Computed values

| Formula | Case | Functional | Remark | ΔE_sol (host + hexagonal La2O3 + H2O → doped host + monoclinic HfO2) [eV per La] | Δ(E_vac,near − E_vac,far) on doping (faces near to and far from the dopants) [eV] |
|---|---|---|---|---|---|
| slab model of the monoclinic HfO2 (111) surface (P21/c, free-standing, 6 cation layers) | bare, 1 La_Hf + 1 H_i per 49 Å² cell, dopants in the surface cation layer | LDA on r2SCAN+rVV10 geometries | not checked against measurements | -2.058 | -0.99 |